{"formula": "surface reaction CHCHO_ads → HCO_ads + CH_ads over Ru(10-11)", "xc": "r2SCAN+rVV10//rev-vdW-DF2", "remark": "the same calculation in rev-vdW-DF2 missed its lab check", "activation barrier from the adsorbed reactant [eV]": 0.72}
{"formula": "reaction RhCp(CO)2* → Rh(cyclo[CCHCHCHCH])(CO)2* + H* on Rh(111) precovered with 10.2 O per nm²", "case": "surface cell area 1.57 nm²", "xc": "optB88-vdW//rev-vdW-DF2", "remark": "the same calculation in rev-vdW-DF2 missed its lab check on clean surfaces' barriers", "activation barrier from the adsorbed reactant [eV]": 1.81, "energy of the transition state relative to the gas-phase reactant [eV]": -0.52, "energy of the transition state less that on the clean surface, both relative to the gas [eV]": 1.91}
{"formula": "the reaction BHBr2* → BBr2* + H* on Mo(321)", "xc": "RPBE//rev-vdW-DF2", "activation barrier from the adsorbed reactant [eV]": 0.54, "energy of the transition state relative to the gas-phase reactant [eV]": -1.30}